DFT results

HfTi2C (space group Cmmm), neutral O interstitial, 36-atom cell; DFT (PBEsol); electronic density of states near the Fermi level (within about 0.4 eV) 0.778 states/eV per atom